Computed values

1. C8H4O4Zn in P21/c: r²SCAN+rVV10 shifted to the HSE06 gap refractive index at 589 nm (at 54° from c) 1.72, refractive index at 589 nm (along b) 1.80, refractive index at 589 nm (at 34° from a) 1.93
2. Fr2CaAt4 in I4/mmm: r²SCAN+rVV10 mean Bader charge (Fr) 0.83 e, mean Bader charge (Ca) 1.47 e, mean Bader charge (At) -0.78 e
3. Mg3ZrAg2 in P4/mmm, #123: r2SCAN meta-GGA magnetic moment 0.00 μB/atom
4. SrRh3Al2 in P6/mmm, #191: r2SCAN meta-GGA field gradient Vzz (Sr) 5.20 ×10²¹ V/m², field gradient's asymmetry (Sr) 0.00, quadrupole coupling size (Sr) 38.3 MHz, highest NQR line (Sr) 6.39 MHz, field gradient Vzz (Rh) 8.08 ×10²¹ V/m², field gradient's asymmetry (Rh) 0.98
5. Ce2Sn5 in Cmmm, #65: r2SCAN meta-GGA density 7.60 g/cm³
6. Sc2Hf2BiSb in I4mm, #107: r2SCAN meta-GGA quadrupole coupling size (Bi) 56.5 MHz, highest NQR line (Bi) 9.42 MHz, field gradient Vzz (Sb) -1.32 ×10²¹ V/m², field gradient's asymmetry (Sb) 0.00, quadrupole coupling size (Sb) 17.4 MHz, highest NQR line (Sb) 5.21 MHz
7. Ba2Pd2Ag in C2/c, #15: r2SCAN meta-GGA interband ε2 (3 eV) 9.8, interband ε2 (5 eV) 4.6
8. MgRuGa in Cmcm, #63: r2SCAN meta-GGA nearest neighbours (Ru–Ga) 2.47 Å, nearest neighbours (Mg–Ru) 2.69 Å
9. MgFePt6 in P4/mmm, #123: r2SCAN meta-GGA magnetisation 0.46 T, spin polarisation at Fermi level 17 %
10. AuIn2 in Fm-3m, #225: r2SCAN meta-GGA permittivity at 633 nm (ε1) -2.6, permittivity at 633 nm (ε2) 34
11. KLi2CuF8 in P-1, #2: r²SCAN shifted to the HSE06 gap calculated onset above band gap 0.06 eV, onset of direct absorption at 10 per μm 2.48 eV, direct absorption at 589 nm 2.4 per μm, efficiency of an ideal solar cell 0.5 μm thick by direct absorption 22.9 %
12. Rb2NpBr4F2 in C2/m, #12: r²SCAN+U magnetic moment 0.33 μB/atom